First-principles data

1. thermally driven ALD of rhodium on Rh(111) in [RhCp(η4-butadiene)]–HI–H$_2$ ABC cycles, doses: 10 Pa for 2 s then 100 Pa for 10 s then 100 Pa for 10 s, with 5 s purges: a mean-field microkinetic model on RPBE//rev-vdW-DF2 (worse than guessing on published processes) (remark: this model missed its lab check; the precursor already loosens a ligand as it lands; the model has no sink for the precursor's carbon, so any that stays limits growth; no growth of Rh, with solid C favoured; that may be false, as this functional puts deposition too far uphill; not yet steady; a gap in growth may be false, as a full layer can jam in the model) net Rh growth per cycle (100 °C) 0.043 atoms/nm²
2. reaction Ru(cod)(CO)3(g) → Ru(s) + 13/2 C(s) + 3/2 CO2(g) + 3 CH4(g), cod: 1,5-cyclooctadiene: optB88-vdW//rev-vdW-DF2 (remark: this method missed its lab check, putting depositions too far uphill) electronic reaction energy -4.47 eV, reaction free energy with each gas at 1 bar (200 °C) -6.72 eV, reaction free energy with each gas at 1 bar (300 °C) -7.14 eV, reaction free energy with each gas at 1 bar (400 °C) -7.55 eV
3. amorphous 1:1:2 indium-gallium-zinc oxide, O atom (bonded to 2 In and 2 Zn; 2.37 Å from the defect) at interstitial H (charge -1; as a hydroxyl; nearest metals Zn at 2.4 Å, Zn at 2.5 Å, Zn at 2.6 Å, In at 2.8 Å and Zn at 3.1 Å): HSE06 on r2SCAN geometries (remark: such values missed their lab check; a learned potential made the glass; it may ionize in a larger cell; metals trap two of the electrons, and in HSE06 such forms are almost never as stable as charge +1) quadrupole coupling C_Q of ¹⁷O 0.74 MHz
4. gas-phase reaction Hf(N(CH3)2)3Cp + SiH(NH2)3 → HfH(N(CH3)2)2Cp + Si(NH2)3(N(CH3)2), second reactant: a molecular model of a hydride on nitride; surface modeled: silicon nitride: PBE0-D3(BJ)//ωB97X-D3(BJ) (remark: not checked against measurements) transition-state enthalpy at 298 K (relative to the separated reactants, singlet path, step 1 of 2) 22.4 kJ/mol
5. rhodium aluminide (space group Pm$\bar{3}$m), unsupported 1.05-nm-thick nanosheet with (110) faces, made, 5 atomic planes, ordered array of 8 O adatoms per nm² on the upper surface: PBEsol on rescaled r2SCAN geometries (remark: this method missed its lab check on elements' work functions) work function (mean of the top and bottom faces) 5.44 eV
6. perovskite BaTiO$_3$ with 2 Y substituting for Ti and 1 O vacancy per 8 formula units, relaxed to zero stress, lowest-energy configuration sampled, SG P1: r2SCAN+rVV10 (remark: not checked against measurements) share of O in the valence band edge 0.99, share of Ti in the conduction band edge 0.74, share of O in the conduction band edge 0.19
7. gaseous Rh(Me-amd)(CO)2, name: dicarbonyl(N,N'-dimethylacetamidinato)rhodium: ωB97X-D3(BJ) Rh-N distance (center to ligand) 2.071 Å, Rh-C distance (center to ligand) 1.867 Å, C-Rh-C angle 93 degrees, smallest C-Rh-N angle 102 degrees, largest C-Rh-N angle 166 degrees, N-Rh-N angle 64 degrees
8. SiMe3Cl adsorbed on a free sheet of graphene, molecular adsorption, coverage 0.77 nm⁻²: RPBE-D3//r2SCAN+rVV10 (remark: not checked against measurements) adsorption energy (negative if bound) -0.37 eV
9. vacant O site in amorphous In–Ga–Zn oxide (In:Ga:Zn = 1:2:1), simulation cell of 171 atoms, sample ID 1: HISS + transition-state theory with r2SCAN prefactors (remark: a learned potential made the glass; not checked against measurements) log10 of the defect's diffusivity in cm²/s (charge +2, at 100 °C) -21.1, log10 of the defect's diffusivity in cm²/s (charge +2, at 200 °C) -16.8, log10 of the defect's diffusivity in cm²/s (charge +2, at 300 °C) -14.1, log10 of the defect's diffusivity in cm²/s (charge +2, at 400 °C) -12.2
10. PtSrAs (space group P6$_3$/mmc), cell and coordinates from the r²SCAN meta-GGA: r2SCAN + Boltzmann transport with a constant relaxation time (remark: this method missed its lab check on Hall coefficients for a constant mean free path; so anisotropic that a polycrystal's value can lie far from the mean) ordinary weak-field Hall coefficient at 295 K (negative if electron-like) (field along a) 2.66 ×10⁻¹⁰ m³/C, ordinary weak-field Hall coefficient at 295 K (negative if electron-like) (field along c) 5.23 ×10⁻¹⁰ m³/C, ordinary weak-field Hall coefficient at 295 K (negative if electron-like) (averaged over directions) 3.52 ×10⁻¹⁰ m³/C
11. single gas-phase pair of neutral C and Ti atoms, lowest-energy electronic solution found, classical scattering integral over the repulsive part of the pair potential, C impact on Ti at rest, energy as E$_{lab}$: scalar-relativistic r2SCAN (remark: not checked against measurements) nuclear stopping cross section (at 125 eV) 75.6 eV Å², nuclear stopping cross section (at 375 eV) 132 eV Å², nuclear stopping cross section (at 1251 eV) 190 eV Å², nuclear stopping cross section (at 3753 eV) 226 eV Å²
12. tetragonal Hf$_{0.5}$Zr$_{0.5}$O$_2$:Ce (P42/nmc, Ce at 6.25% of cations), epitaxially strained to the (111) plane of the polar phase at +3% biaxial strain, in its own lowest-energy orientation, single Hf$_{15}$Zr$_{15}$Ce$_2$O$_{64}$ SQS: DFT-r2SCAN (remark: the same calculation in r2SCAN+rVV10 missed its lab check; the tetragonal cell is distorted, and is tetragonal only on average) mean static permittivity (at fixed strain) 27.5, static permittivity normal to the film (at fixed strain, with its fourfold axis at about 55° to the film's normal) 25.3, lowest principal static permittivity (at fixed strain) 20.5, middle principal static permittivity (at fixed strain) 29.6, highest principal static permittivity (at fixed strain) 32.3